First-principles data

Task: estimate the DFT (r2SCAN) result for V₃S₄ [Pnnm].
Answer: bulk modulus 76 GPa

Task: estimate the r2SCAN+rVV10 result for Ag₂AlIO₆ [R3].
Answer: bulk modulus 120 GPa

Task: estimate the DFT (r2SCAN) result for Ni2Cu [Immm].
Answer: bulk modulus 198 GPa

Q: What does r2SCAN+U give for Mg5CoFe12O24 [Imm2]?
A: The bulk modulus is 175 GPa.

Task: estimate the DFT (r2SCAN) result for SiO₂ [I4̄2d].
Answer: bulk modulus 201 GPa
When SiO2 (phase not stated) is measured, the bulk modulus is 37.8 GPa (298 K, crystalline, molar volume 22.69 cm3).

Task: estimate the DFT (r2SCAN) result for Sr₈Ni₄O₁₅ [C2/m].
Answer: bulk modulus 122 GPa

Task: estimate the r2SCAN+U result for CuMn(CO₃)₂ [P1̄].
Answer: bulk modulus 109 GPa

Task: estimate the r2SCAN+U result for Mn2InWO6 [P1].
Answer: bulk modulus 174 GPa

Q: What does DFT (r2SCAN) give for MnAl₂ [Immm]?
A: The bulk modulus is 96 GPa.

Task: estimate the r2SCAN+rVV10 result for CaHg₃As₆O₁₈Br₂ [P1̄].
Answer: bulk modulus 97 GPa

Q: What does DFT (r2SCAN) give for RbLuSb₂O₇ [Imma]?
A: The bulk modulus is 159 GPa.

Task: estimate the r2SCAN+U result for NiCr₂GeO₆ [R3].
Answer: bulk modulus 229 GPa